Calculated properties

Formula, Space group, Functional, Lattice constant a [Å], Lattice constant c [Å], Density [g/cm³], Mean distance to the nearest neighbour [Å], Mean distance from Ag to its 12 nearest neighbours [Å]
Li2Cd2Ag, P4/m, PBEsol, 6.636, 3.922, 6.666, 2.835, 2.898